First-principles data

Within hybrid DFT (HSE06), the (Y_Hf–Mg_Hf) defect complex in HfZrO4 (space group Pc, No. 7) (polar orthorhombic phase, Hf and Zr in alternate (001) planes, charge 0, spin 1/2, about C1 symmetry, nucleus: Zr with 7 O at 2.06 to 2.27 Å, 2.1 Å from the atom with the most spin) (remark: a lower, rearranged state exists; the isotropic part lacks core polarization) is found to have an axial hyperfine parameter b of ⁹¹Zr (defined by A∥ = a + 2b) of -0.63 MHz.

Within PBEsol ΔSCF on r2SCAN+rVV10 geometries, a surface O atom (bonded to Zn, and to Si of the adsorbate; accepting an H bond from O; 0.6 Å above the adsorbate-free surface's top heavy atom) beside reacted trisilylamine (split into H8NSi3 (on O and Zn) and H (on Zn)) on hydroxylated w-ZnO(0001) with a bridging OH coverage of 5.6 nm⁻² (0.92 nm⁻² coverage) (remark: its lab check passed, but had no case like this; the slab has an unscreened polarization field; the slab's own field lowers the top's lines by roughly 0.2 eV against the substrate's; other products may be lower) is found to have a BE(O 1s) relative to E_vac of the surface prior to adsorption (single-line experimental calibration) of 533.97 eV and a ΔEB(O 1s) relative to the substrate line of 0.45 eV.

A Zn atom (bonded to 4 O; 3.32 Å from the defect) at an O vacancy holding one H (charge -1; as H on metal; the missing O was bonded to 1 In and 2 Zn; nearest metals Zn at 1.6 Å, Zn at 1.8 Å, In at 1.8 Å, In at 2.8 Å and Zn at 2.8 Å) in amorphous In-Ga-Zn oxide (In:Ga:Zn = 1:1:4) was studied in LAK on r2SCAN geometries (remark: such values missed their lab check; a learned potential made the glass; metals trap two of the electrons, and in HSE06 such forms are almost never as stable as charge +1), where its ⁶⁷Zn NMR quadrupolar coupling parameter C_Q equals 12.7 MHz.

The band of the O-H stretch of OH bonded to three La (the lower in wavenumber of 2 such; one mode per cell) at the reacting site before the step O-H* + O-HfCl3* → (O)2HfCl2* + HCl (earlier: HfCl4 binds at O-H and loses Cl as HCl) on hydroxylated (0001) face of La2O3 in the hexagonal phase with an areal density of 10.0 OH per nm² (simulation cell of 1.2 nm²) was studied in DFT-PBEsol (remark: one of several forms of this termination), where its mean bond distance of the stretching bonds equals 0.974 angstrom.

Interstitial Fe in rutile SnO2 (space group P42/mnm) (charge +2, 4 unpaired electrons, no free-carrier scattering, 1e20 defects/cm³) was studied in HSE06 (partly with r2SCAN force constants) + T-matrix and Boltzmann transport (remark: the same calculation in r2SCAN missed its lab check on dopants that give free carriers; the defect's scattering is probably a little low; leaves out scattering by the defect's spin or reorientation), where its average phonon-defect scattering rate at 1.5 THz due to force-constant changes only equals 2.5 ns⁻¹, its average phonon-defect scattering rate at 2 THz due to force-constant changes only equals 10 ns⁻¹, its average phonon-defect scattering rate at 3 THz due to force-constant changes only equals 70 ns⁻¹, its average phonon-defect scattering rate at 4 THz due to force-constant changes only equals 84 ns⁻¹, its average phonon-defect scattering rate at 6 THz due to force-constant changes only equals 100 ns⁻¹ and its average phonon-defect scattering rate at 8 THz due to force-constant changes only equals 130 ns⁻¹.

Within PBEsol on HSE06 geometries, Ga on Zr's site next to a vacancy of O in monoclinic ZrO2 (space group P21/c) (charge 0, spin 1/2, on the O site with 3 Zr at a mean 2.09 Å, about C1 symmetry, nucleus: Zr with 6 O at 2.04 to 2.26 Å, with the most spin) (remark: not checked against measurements; this charge is never the stable one) is found to have a ⁹¹Zr quadrupole coupling constant CQ of -57.1 MHz.

one O2 molecule on free-standing monolayer h-BN with a triangular 16-atom hole (ten B and six N) whose 12 rim atoms are replaced by O (in the vdW physisorption well on the side called upper, the two sides of the relaxed defect not being equivalent) was studied in rev-vdW-DF2 on r2SCAN+rVV10 geometries, where its M_tot (spin) equals 2 μB.

an unsaturated bond on a Ga atom bonded to three N atoms, close to the interface of Al2SiO5 on GaN(0001) (0.9 Å into the GaN from interface 1, the Ga face, (0001), of GaN against Al2SiO5, total charge 0, reaction: Ga-H → bare Ga + H on a nearby anion) was studied in DFT (r2SCAN) (remark: one path at one site in one model; the products have a lower arrangement; only H's modes are counted; not checked against measurements), where its ZPE(TS) − ZPE(initial state), H isotope equals -0.058 eV, its ZPE correction to the forward barrier (D) equals -0.041 eV, its ΔZPE of the reverse barrier with hydrogen equals -0.146 eV, its zero-point vibrational energy correction to the reverse activation barrier, deuterium isotope equals -0.103 eV, its reaction-energy shift from zero-point motion for ¹H equals 0.088 eV and its reaction-energy shift from zero-point motion for ²H equals 0.063 eV.

An In_Sb center in stibnite Sb2S3 (4c site, 5-fold coordinated by sulfur, average site–S distance 2.70 Å) was studied in r2SCAN+rVV10, where its In–S nearest-neighbour bond length for charge 0 equals 2.48 angstrom, its In off-site displacement, q = 0 equals 0.38 angstrom, its In–S nearest-neighbour bond length for charge -2 equals 2.87 angstrom and its In off-site displacement, q = -2 equals 0.44 angstrom.

Ca migration by the vacancy mechanism in TaN (space group P-6m2) (on Ta's site, paired with a vacancy of Ta) was studied in DFT (r2SCAN) (remark: this method missed its lab check; a structure wasn't relaxed in its final electronic state), where its Q at fixed vacancy concentration equals 3.00 eV.

the reaction Ru(chd)(CO)3* → Ru(chd)(CO)2* + CO* on Ru(10-11) (chd: 1,3-cyclohexadiene) was studied in r2SCAN+rVV10//rev-vdW-DF2 (remark: this method puts whole depositions too far uphill), where its ΔrE for separately adsorbed species equals -0.53 eV.

RhAl (CsCl prototype), Σ3 (111)[1-10] symmetric tilt grain boundary, Nb on Al site (one solute per 0.61 nm² of boundary area) was studied in DFT (r2SCAN) (remark: not checked against measurements), where its E_seg,min (from a substitutional site in bulk RhAl, negative if bound) equals -0.42 eV.